When a B1 Ba2 S6(001) slab [P21/c] (outermost layer Ba, subsurface S and S, from the bulk band edges) is calculated with r²SCAN+rVV10, the E_vac − E_CBM is 2.5 eV.
When an Ag1 Au1 S4(110) slab [P2/c] (outermost layer S, subsurface S, from the bulk band edges) is calculated with r²SCAN, the E_vac − E_CBM is 5.0 eV.
We ran HSE06 on a Cs1 Ga1 Te2(001) slab [C2/c] (outermost layer 2 Te, subsurface Cs, from the bulk band edges) and found that its E_vac − E_CBM is 2.3 eV.
When the (100) surface of Ba3Ga3N5 [C2/c] (ending in Ba over Ba and 2 N, from the bulk band edges) is calculated with r²SCAN, the E_vac − E_CBM is 0.1 eV.
We ran HSE06 on an Ag1 In1 S1 Se1(101) slab [I212121] (outermost layer Ag, subsurface S, from the bulk band edges) and found that its E_vac − E_CBM is 4.9 eV.
We ran r²SCAN on a F1 La1 O3 Si1(10-12) slab [P-62c] (outermost layer F, subsurface SiO2, from the bulk band edges) and found that its E_vac − E_CBM is 1.8 eV.
We ran HSE06 on the (001) surface of AuGeP [C2] (ending in Ge over Au, from the bulk band edges) and found that its E_vac − E_CBM is 4.1 eV.
We ran HSE06 on a bismuth indate(111) slab [C2/c] (outermost layer a half layer of O, subsurface Bi, from the bulk band edges) and found that its E_vac − E_CBM is 2.5 eV.
When an In1 Rb1 S2(110) slab [C2/c] (outermost layer 2 S, subsurface In, from the bulk band edges) is calculated with r²SCAN+rVV10, the E_vac − E_CBM is 3.0 eV.
When an In1 O5 Sr1 Ta1(110) slab [C2/c] (outermost layer O, subsurface SrIn, O and O, from the bulk band edges) is calculated with HSE06, the E_vac − E_CBM is 2.4 eV.
When a Ba1 Ca2 Se3(10-10) slab [P-3m1] (outermost layer a half layer of BaSe, subsurface CaSe, from the bulk band edges) is calculated with r²SCAN+rVV10, the E_vac − E_CBM is 2.2 eV.
We ran r²SCAN+rVV10 on a Ca1 Sn1 Sr2 Te4(001) slab [P2/m] (outermost layer a half layer of SrSn, subsurface 2 Te, from the bulk band edges) and found that its E_vac − E_CBM is 1.4 eV.
When a calcium pyroniobate(10-1) slab [P21] (outermost layer O, subsurface O and Ca, from the bulk band edges) is calculated with r²SCAN, the E_vac − E_CBM is 3.3 eV.
We ran HSE06 on a Ce2 Cl3 N1(110) slab [Ibam] (outermost layer a half layer of Cl, subsurface Cl, from the bulk band edges) and found that its E_vac − E_CBM is 2.2 eV.
We ran r²SCAN+U on a F5 Mo1 Sn1(010) slab [C2/c] (outermost layer Sn, subsurface 2 F, F, 2 F and 2 Mo, from the bulk band edges) and found that its E_vac − E_CBM is 1.6 eV.
When the (101) surface of zircon-type LuVO4 [I41/amd] (ending in Lu over 2 O, from the bulk band edges) is calculated with r²SCAN, the E_vac − E_CBM is 3.0 eV.
We ran HSE06 on the (100) surface of potassium manganate(VII) [Pnma] (outermost layer KO, subsurface O, from the bulk band edges) and found that its E_vac − E_CBM is 4.5 eV.
When a Ba1 O5 Pt1 Sm2(100) slab [P4/mbm] (outermost layer Sm, subsurface 2 O, from the bulk band edges) is calculated with r²SCAN (remark: 4f levels left out), the E_vac − E_CBM is 0.6 eV.
We ran r²SCAN on a calcium titanium oxide(010) slab [Cmcm] (outermost layer O, subsurface Ti2O2, from the bulk band edges) and found that its E_vac − E_CBM is 4.2 eV.
When the (001) surface of Ca5Cu6O12 [P2/c] (ending in O over Ca, from the bulk band edges) is calculated with r²SCAN, the E_vac − E_CBM is 4.5 eV.
We ran r²SCAN on a La3 O10 Os2(111) slab [C2/m] (outermost layer a half layer of O, subsurface O, La, OsO, O and O, from the bulk band edges) and found that its E_vac − E_CBM is 4.7 eV.
We ran r²SCAN+U on the (001) surface of Ca2MnWO6 [P21/c] (ending in O over O and MnW, from the bulk band edges) and found that its E_vac − E_CBM is 3.1 eV.
When a stannite-type Cu2CdGeTe4(110) slab (outermost layer CdGeTe2, subsurface Te, from the bulk band edges) is calculated with r²SCAN+rVV10, the E_vac − E_CBM is 5.0 eV.
We ran r²SCAN on a half-Heusler TaRhSn(331) slab (outermost layer Ta, subsurface Rh, from the bulk band edges) and found that its E_vac − E_CBM is 3.4 eV.